Simulation summary

At the PBEsol level, the (110) surface of La2Ni3Si2 (C2/m) (10.4 Å film) shows a surface energy σ of 1.50 J m-2.
At the r2SCAN level, the (1 1 0) surface of Mn4Co3Ni (P4/mmm) (8.0 Å film) shows a total magnetic moment per atom of 2.51 μ_B/atom.
According to HSE06, S_O (site 3 of 6) in BaV3O8 (P21/m) (1 in 32) has a computed highest occupied to lowest unoccupied eigenvalue gap of 2.747 eV, a net magnetic moment of the simulation cell (spin only) of 4 Bohr magnetons and a highest spin magnetic moment among all atomic sites of 0.769 Bohr magnetons.
At the r2SCAN+D4 level, O_F (2-fold site) in NaAgTl2F6 (R3) (1 in 18) (remark: doubtful: it includes the strain energy of another functional's geometry) shows an energy of substitution of 2.65 eV.
At the PBEsol level, the (11-20) surface of Ni2CuAl4 (R3m) (6.9 Å film) shows a N(E) within ~0.2 eV of E_F of 0.550 states/eV per atom.
At the MS-B86bl level, barium boride (Pm-3m) shows a computed highest occupied to lowest unoccupied eigenvalue gap of 0.038 eV.
According to r2SCAN+D3(BJ), S_Se× (next to 3 Mo) in NbMo3S4Se4 (P-6m2) (36-atom cell, from the pure elements) has an energy of formation of -0.45 eV.
According to HISS, the (0 1 0) surface of CoCu3 (C2/m) (4.9 Å film) has an electron work function of 4.23 eV.
At the r2SCAN level, Pd substituting for Ir in La2IrGe3 (Fmmm) (1 in 4) shows a N(E) within ~0.4 eV of E_F of 0.403 states/eV per atom.
At the HSE06 level, the (110) surface of Zr2ZnIn (Pmmm) (5.0 Å film) shows an electron work function of 4.43 eV.
At the HSE06 level, Ti_In in delafossite silver indium oxide (R-3m) (1 in 7) shows a computed largest spacing between adjacent energy levels near the Fermi level of 1.689 eV and a computed highest occupied to lowest unoccupied eigenvalue gap of 0.000 eV. Measurements on undoped AgInO2 (α, delafossite, R-3m) find a band gap of 1.9 eV.
At the r2SCAN level, Pt_Al in PdAl2 (Fm-3m) (1 in 32) (remark: doubtful) shows a N(E) within ~0.4 eV of E_F of 0.359 states/eV per atom.
According to HSE06, the (11-20) surface of SrNiH6 (R-3m) (9.3 Å film) has an E_vac − E_CBM of 3.16 eV.
According to optB88-vdW, ordered AlSb0.5P0.5 (P-4m2) has a θ_D^el of 370.4 K.
At the r2SCAN level, PtAuAg2 (Pmm2) shows a cell volume per atom of 16.7 Å3/atom.
At the r2SCAN+rVV10 level, TaIr (Pmma) shows a N(E) within ~0.4 eV of E_F of 0.722 states/eV per atom.
According to r2SCAN, a two-dimensional crystal of manganese gallium sulfide (R3m) (1 layer) has a N(E) within ~0.2 eV of E_F of 0.226 states/eV per atom, a spin polarization near the Fermi level of 24.64 % and a highest spin magnetic moment among all atomic sites of 4.134 Bohr magnetons.
At the HSE06 level, Ca4Y7PbO16 (C2) (middle pair) shows a computed largest spacing between adjacent energy levels near the Fermi level of 2.435 eV, a computed highest occupied to lowest unoccupied eigenvalue gap of 2.435 eV and a pair interaction energy E_int (negative values indicate attraction) of -0.743 eV.
According to rVV10, YGaI4 (C2/m) has a directional harmonic mean hole mass ⟨1/m_h*⟩⁻¹ of 0.500 m0, a Hill-averaged shear modulus G_H of 8.15 GPa, a Hill Young's modulus E_H of 20.75 GPa and a ν_H of 0.273.
At the PBEsol level, Cd_Tl (9-fold site) in GdTl9Te6 (I4/m) (1 in 18) shows an energy of substitution of 0.60 eV.
At the MACE-MPA-0 (machine-learned potential) level, Cu4In5Sn3 (I-42m) shows a bulk modulus of 57 GPa.
At the rVV10 level, a neutral Te-on-S antisite (site 2 of 7) in W3VS7Te (P3m1) (36-atom cell, from the pure elements) shows an energy of formation of 1.53 eV.
According to PBEsol, Sn_W in tungsten diarsenide (C2/m) (16.7% Sn) has a N(E) within ~0.4 eV of E_F of 0.447 states/eV per atom.
At the vdW-DF-cx level, the (001) surface of TiV3 (Cmcm) (10.5 Å film) shows a N(E) within ~0.2 eV of E_F of 1.627 states/eV per atom.
According to PBEsol, a (11-20) film of Ti2O3 (about 8 Å thick, with S for the outermost O) has a mean distance to the closest neighbouring atom of 2.023 Å, a separation of the outermost nuclei along the surface normal of 8.036 Å and a distance from a substituted site to the nearest host atom in the film of 2.285 Å.
According to HSE06+D3(BJ), TiSnS4 (P-3m1) has a computed largest spacing between adjacent energy levels near the Fermi level of 0.924 eV and a computed highest occupied to lowest unoccupied eigenvalue gap of 0.924 eV.
According to optPBE-vdW, ZrCoGe (Pnma) (remark: doubtful: it includes the strain energy of another functional's geometry) has a ΔE_f of -0.69 eV/atom.
At the PBEsol level, ordered Cs1.5Rb0.5PdH4 (P-4) shows a ΔE_f of -0.32 eV/atom.
According to PBEsol, In4PN3 (P63mc) has a cell volume per atom of 17.5 Å3/atom.
At the r2SCAN level, the (110) surface of RuIrCuAl (P4mm) (6.1 Å film) shows a N(E) within ~0.2 eV of E_F of 0.934 states/eV per atom.
According to r2SCAN+rVV10, Ni_Ta in M-type lutetium orthotantalate (C2/c) (1 in 4) has a net magnetic moment of the simulation cell (spin only) of 1 Bohr magnetons and a highest spin magnetic moment among all atomic sites of 0.273 Bohr magnetons.
According to HSE06, C_i× in Co2HfCSi (Cmcm) (30-atom cell) has a N(E) within ~0.4 eV of E_F of 0.437 states/eV per atom.